According to ωB97M-V//PBE0-D3(BJ), the gas-phase reaction Ti(NEt2)4 → TiH(NEt2)3 + EtN=CHMe (remark: not checked against measurements) has a ΔrH(298 K) of 156.6 kJ mol⁻¹, a Gibbs free energy of reaction at 298 K and 1 bar of 98 kJ mol⁻¹, a Gibbs free energy of reaction at 500 K and 1 bar of 56 kJ mol⁻¹ and a Gibbs free energy of reaction at 700 K and 1 bar of 15 kJ mol⁻¹.

According to rev-vdW-DF2, the RuH2(PF3)4* ⟶ RuH(PF3)4* + H* dissociation on the mixed Ru/Si-terminated (110) facet of RuSi (CsCl type) (remark: this method puts whole depositions too far uphill) has a ΔE_rxn (species adsorbed separately) of -0.16 eV.

According to optB88-vdW//rev-vdW-DF2, NH3* → NH2* + H* on Ru(10-15) precovered with 5.9 C2H5/nm² (1.35 nm² cell) (remark: the same calculation in rev-vdW-DF2 missed its lab check on clean surfaces' barriers; the layer has a lower arrangement that the search missed; the layer rearranges into a higher form than its reference, and a lower one may exist; the search may have missed a lower arrangement of the layer) has a forward barrier Ea,fwd, referenced to the adsorbed reactant of 1.00 eV and a ΔETS relative to the clean surface (gas-phase reference for both) of 0.65 eV.

According to r2SCAN-D4//PBE0-D3(BJ), gaseous Fe(iPr-amd)3 (iPr-amd: N,N'-diisopropylacetamidinato) (remark: a ground state's spin is unsure) has an energy of the doublet relative to the sextet of 14.6 kJ/mol and an energy of the quartet relative to the sextet of 51.8 kJ/mol.

According to ωB97M-V//PBE0-D3(BJ), the gas-phase reaction SnCl4(OH2) → SnCl4 + H2O (remark: not checked against measurements) has a bond-breaking enthalpy at 298 K of 28.4 kJ mol⁻¹, a Gibbs free energy of reaction at 298 K and 1 bar of -6 kJ mol⁻¹, a Gibbs free energy of reaction at 500 K and 1 bar of -30 kJ mol⁻¹ and a Gibbs free energy of reaction at 700 K and 1 bar of -53 kJ mol⁻¹.

According to DFT (r2SCAN), a vacancy of N next to interstitial H in Si2N2O in Cmc21 (charge -2, C1 symmetry, atom: the defect's H, with 1 Si as neighbours) has an Einstein frequency along the stiffest axis (all other atoms fixed) of 1773 cm⁻¹, a ν̃_E (intermediate-stiffness axis, all other atoms fixed) of 1029 cm⁻¹ and an Einstein-oscillator wavenumber ν̃_E for one atom vibrating along its axis of smallest force constant in an otherwise rigid lattice of 912 cm⁻¹.

According to HSE06 on r2SCAN geometries, a Zn atom (bonded to 4 O; 2.06 Å from the defect) at an O vacancy (charge 0; the missing O was bonded to 1 Ga and 2 Zn; nearest metals Ga at 1.6 Å, Zn at 1.7 Å, Zn at 2.1 Å, Zn at 2.9 Å and Ga at 3.0 Å) in InGaZnO4 (amorphous, low density, 5.24 g/cm³) (remark: such values missed their lab check; a learned potential made the glass; includes a lasting rearrangement of the glass) has a ⁶⁷Zn quadrupolar coupling constant C_Q of -21.6 MHz.

According to r2SCAN with semicore states, an O atom (bonded to 3 In at 2.07 to 2.14 Å) in amorphous In2O3 (a-In2O3) (defect-free, quenched sample 2) (remark: such values missed their lab check; a learned potential made the glass) has a ¹⁷O NMR quadrupolar coupling parameter C_Q of 4.68 MHz.

At the r2SCAN on r2SCAN+rVV10 geometries level, a suspended 8-cation-layer-thick TiO2 membrane cut parallel to the (100) plane of anatase (I41/amd) (2×1 cell, with 4 HF taken up on each face per 72 Å² cell) (remark: not checked against measurements) shows a surface energy per unit area (mean of both faces, relative to the crystal and free HF at 0 K) of -0.47 J/m2 and an E_ads per HF on the clean slab (negative if exothermic) of -1.412 eV.

At the DFT (r2SCAN) level, filled β-Mn-type Mo3Ni2N (r2SCAN structure) shows a vF (Fermi-surface average) of 1.91 ×10⁵ m/s.

At the PBEsol ΔSCF on HSE06 geometries level, a Zn atom (bonded to 1 H at 1.90 Å and 3 O at 1.91 to 1.99 Å; bonded to the added H; 1.1 Å into the amorphous InGaZnO4 from the interface) at an O vacancy with added H (charge +1; 0.4 Å into the amorphous SiO2 from the interface) in a stack of SiO2 on InGaZnO4 (both amorphous) (remark: atoms' shifts narrowly missed their lab check; one small model of the interface) shows a ΔEB(Zn 2p) referenced to the average line position inside the a-InGaZnO4 layer without the defect of 0.59 eV, a Zn 2p initial-state shift with respect to the average binding energy in the interior of the amorphous InGaZnO4 without the defect of 0.62 eV and a final-state contribution to the Zn 2p core-level shift relative to the mean line inside defect-free amorphous InGaZnO4 of -0.03 eV.

At the HSE06-D3(BJ)//r2SCAN+rVV10 level, the reaction O-H* + TaCl5 → O-TaCl4* + HCl (first ligand exchange) on hydroxylated α-cristobalite SiO2(101) with 4.9 single silanols per nm² (1.63 nm² cell) (remark: r2SCAN+rVV10 missed its lab check on barriers) shows a surface reaction barrier from the adsorbed reactant, E_act of 0.46 eV, a transition-state energy relative to the separated reactants of -0.75 eV, a reverse reaction barrier measured from an intermediate of 0.53 eV and a max(Ej − Ei) over all states i and later states j of the reaction path, including the desorbed state of 0.56 eV.

According to r2SCAN+rVV10, Al/h-BN free-standing monolayer with a pentagon-heptagon grain boundary, tilt angle 21.8°, homoelemental B-B bonds (one Al atom) (remark: not checked against measurements) has an energy barrier for penetration through the sheet from above, measured from the landing site of 3.09 eV and an activation energy for passing through the sheet from below, starting from the landing site of 2.84 eV.

According to a mean-field microkinetic model on r2SCAN+rVV10//rev-vdW-DF2 (worse than guessing on published processes), thermal atomic layer deposition of MoSi2 from MoCl5, followed by SiCl4 and then H2, on the Si-terminated (112) surface of tetragonal MoSi2 (doses: 10 Pa for 2 s then 100 Pa for 10 s then 100 Pa for 10 s, with 5 s purges) (remark: this model missed its lab check; some by-products' volatility is assumed; saturation is unsure, as dense layers rebuild the surface; etching; that may be false, as this functional puts deposition too far uphill; the amount may depend on the film's assumed reach) has a net growth per cycle of molybdenum at a deposition temperature of 300 °C of -4.3 atoms/nm², a net growth per cycle of silicon at a deposition temperature of 300 °C of -8.6 atoms/nm², a net growth per cycle of molybdenum at a deposition temperature of 400 °C of -5.0 atoms/nm² and a net growth per cycle of silicon at a deposition temperature of 400 °C of -10 atoms/nm².

According to r2SCAN + T-matrix and Boltzmann transport, Ge_C in cubic diamond (C) (neutral, 1e20 defects/cm³) (remark: this method missed its lab check) has an average mass-only phonon-defect scattering rate at 4 THz of 1.5 ns⁻¹, an average mass-only phonon-defect scattering rate at 6 THz of 13 ns⁻¹, an average mass-only phonon-defect scattering rate at 8 THz of 130 ns⁻¹, an average mass-only phonon-defect scattering rate at 12 THz of 240 ns⁻¹, an average mass-only phonon-defect scattering rate at 16 THz of 74 ns⁻¹ and an average mass-only phonon-defect scattering rate at 24 THz of 75 ns⁻¹.

According to RPBE ΔSCF on r2SCAN+rVV10 geometries, a surface Si atom (bonded to 4 Ni and Si, and to Cl of the adsorbate; level with the adsorbate-free surface's top heavy atom) beside intact adsorbed AlCl3 on bare NiSi(010), in the setting Pnma, whose b is the shortest axis (coverage 0.89 per nm²) (remark: its lab check passed, but had no case like this; the thin slab distorts; the surface is metastable, as it has a lower form) has a Si 2p3/2 core-electron binding energy (CEBE) from EF on a scale anchored to one measured line of 100.00 eV and a ΔBE(Si 2p3/2) vs. the substrate peak of 0.32 eV.

According to transition-state theory on rev-vdW-DF2//r2SCAN+rVV10, the reaction SiH3CH3(g) → SiH2CH3* + H* (dissociative adsorption) at two neighbouring atoms of a step's edge (bare Si and bare Si) on otherwise H-covered Si(001)-(2×1) with SB steps (nonrebonded) (4.73 nm² cell) (remark: r2SCAN+rVV10 missed its lab check on barriers; a spin crossing wasn't calculated) has a common logarithm of the barrier-crossing frequency per free site, in s⁻¹, from the gas at 1 Torr and 400 °C of 3.7, a common logarithm of the barrier-crossing frequency per free site, in s⁻¹, from the gas at 1 Torr and 600 °C of 3.3, a common logarithm of the barrier-crossing frequency per free site, in s⁻¹, from the gas at 1 Torr and 800 °C of 3.1, a common logarithm of the barrier-crossing frequency per free site, in s⁻¹, from the gas at 1 Torr and 1000 °C of 3.0, a log10 of the rate constant in s⁻¹ from the adsorbed state at 400 °C of 11.3 and a log10 of the rate constant in s⁻¹ from the adsorbed state at 600 °C of 11.5.

At the DFT (r2SCAN) level, the (V_Si + V_Si) complex in 4H-SiC (on the hexagonal site of Si and the quasi-cubic site of Si, net spin 6 μB at charge -2 and 5 μB at charge -3, in a metastable form at charge -2 and -3) (remark: the same atoms are lower as another defect; the pair isn't bound at some charges; this method missed its lab check) shows a transition level ε(2-/3-) measured from the VBM of 2.29 eV and a transition level ε(2-/3-) measured down from the CBM of 0.31 eV.

At the r2SCAN+rVV10 level, Sc-doped wurtzite GaN with Sc on 8.33% of cation sites ((0001) film at +3% biaxial strain, one quasi-random Ga44Sc4N48 cell, single domain) (remark: not checked against measurements) shows a piezoelectric stress coefficient e33 of 1.52 C m⁻², a piezoelectric stress coefficient e31 of -0.21 C m⁻², a piezoelectric stress coefficient e15 of -0.14 C m⁻² and a clamped-film piezoelectric coefficient e31,f of -0.71 C m⁻².

According to DFT (r2SCAN), Li_i in monoclinic HfO2 (in its lowest form at each charge) (remark: not checked against measurements) has a relaxation volume in charge state +1 with the Fermi level at the valence band maximum of 2.4 Å3, a V_rel (q = +1, EF = CBM) of 3.3 Å3, a sensitivity of the defect formation energy to biaxial tensile strain in the (001) plane, charge state +1, electron chemical potential at the VBM of -33 meV/% and a formation energy change per unit tensile strain under [100] uniaxial stress, q = +1, EF at the valence band maximum of -3 meV/%.

At the a collision-limit estimate on CCSD(T)//PBE0-D3(BJ) level, the gas-phase reaction SnEtCl3 → SnEtCl2 + Cl (remark: not checked against measurements) shows a log10 of an upper bound on the high-pressure rate constant in s⁻¹ at 200 °C of -23.0, a log10 of an upper bound on the high-pressure rate constant in s⁻¹ at 300 °C of -16.0 and a log10 of an upper bound on the high-pressure rate constant in s⁻¹ at 400 °C of -11.1.

At the HSE06 on r2SCAN+rVV10 geometries level, an antipolar o-ZrO2 (100) film (Pbca, freestanding, 7 cation layers thick) (indexed on a 10.1 × 5.3 × 5.1 Å cell, bare) (remark: not checked against measurements) shows a surface energy per unit area (mean of both faces) of 1.80 J/m2, a total energy relative to the bulk m-phase (P21/c) of 485.7 meV per cation, an energy of the uncleaved crystal above the bulk monoclinic phase (space group P21/c) of 55.1 meV per cation and a vacuum-level difference ΔE_vac between the two sides (absolute value) of 0.10 eV.

According to r2SCAN+rVV10 + spin-orbit coupling, Zn_BV_N in an unsupported honeycomb BN monolayer (h-BN) (remark: the conduction band edge is a weakly bound state; such values missed their lab check) has a transition level ε(0/-) measured down from the CBM of 0.98 eV.

At the PBEsol + Boltzmann transport with a constant mean free path level, Ca3Ag8 in No. 229 (r2SCAN structure) (remark: the same calculation in r2SCAN missed its lab check) shows a Hall carrier density at 295 K from the absolute value of the average Hall coefficient of 1.49 ×10²² cm⁻³ and a Hall mobility at 295 K normalized to a 1 nm mean free path of 1.96 cm²/Vs.

According to B2GP-PLYP-D3(BJ)//ωB97X-D3(BJ), the gas-phase bond fission of CF2Br2 yielding CF2Br + Br (remark: not checked against measurements) has a dissociation energy at 0 K of 2.64 eV.

At the DFT (r2SCAN) level, a stack of pseudomorphic Al0.5Ga0.5N on GaN(0001) (interface 2, the N face, (000-1), of GaN against Al0.5Ga0.5N) (remark: the alloy is an ordered stand-in; the same calculation in HSE06 missed its lab check) shows a valence band offset (VBM of GaN less that of Al0.5Ga0.5N) of 0.33 eV.

According to ωB97X-D3(BJ), gaseous MoFCl4⁻ (triplet, anion of: tetrachlorofluoromolybdenum) has a ZPVE of 0.194 eV, a harmonic wavenumber of the lowest-frequency vibration of 80 cm⁻¹ and a maximum harmonic vibrational wavenumber of 677 cm⁻¹.

According to rev-vdW-DF2, a 5-atom In cluster on monolayer WSe2 (unreacted with the surface) (remark: the same calculation in r2SCAN+rVV10 missed its lab check; a larger cell may hold a lower, longer shape) has an energy of the heaped or upright form less the flat-lying form of 0.03 eV.

According to optB88-vdW//r2SCAN+rVV10, an inhibitor layer of butylphosphonic acid (bound by BuPO3H2 → BuPO3H2*) on TiN(111) with θ(O) = 1 at the next N sites and θ(H) = 1/3 on top of the O (1.62 nm² cell) (remark: r2SCAN+rVV10 missed its lab check on layers' densities and losses) has a ΔE_rxn per added molecule, 0 → 0.6 nm⁻² of -1.64 eV, a ΔE_rxn per added molecule, 0.6 → 1.2 nm⁻² of -2.04 eV, a ΔE_rxn per added molecule, 1.2 → 1.8 nm⁻² of -1.93 eV, a ΔE_rxn per added molecule, 1.8 → 2.5 nm⁻² of -2.11 eV, a ΔE_rxn per added molecule, 2.5 → 3.1 nm⁻² of -1.89 eV and a ΔE_rxn per added molecule, 3.1 → 3.7 nm⁻² of -2.12 eV.

At the DFT (r2SCAN) level, an O atom (neighbours In at 2.17 Å (which has 5 O), In at 2.18 Å (7 O), In at 2.23 Å (5 O), In at 2.32 Å (6 O); 2.79 Å from the defect) at an O vacancy holding one H (charge +1; as H on metal; the missing O was bonded to 3 In; nearest metals In at 2.1 Å, In at 2.2 Å, In at 2.3 Å, In at 3.5 Å and In at 3.8 Å) in amorphous indium gallium zinc oxide with an atomic ratio of In:Ga:Zn = 10:1:1 (remark: such values missed their lab check; a learned potential made the glass) shows a ¹⁷O NMR quadrupolar coupling parameter C_Q of -2.06 MHz and an asymmetry parameter of the nuclear quadrupole interaction of 0.63.

At the r2SCAN+rVV10 level, the reaction [C6H6N]* + TaCl5 → Cl* + [C6H6N]TaCl4 at a full inhibitor layer of aniline (bound by aniline → C6H6N* + ½ H2; 5.4 per nm²), less one molecule per cell, on clean (111) facet of Cu (1.48 nm² cell) (remark: an unconfirmed saddle) shows a q_Bader of the reacting Cu atom at the transition state of 0.11 e, a q_Bader of the reacting N atom at the transition state of -1.19 e, a q_Bader of the reacting Ta atom at the transition state of 2.34 e and a q_Bader of the reacting Cl atom at the transition state of -0.59 e.

According to RPBE//PBE0-D3(BJ), the gas-phase reaction Al(C2H5)2F → Al(C2H5)2 + F (remark: not checked against measurements) has a heat of reaction, ΔH, at 298 K of 632.0 kJ mol⁻¹.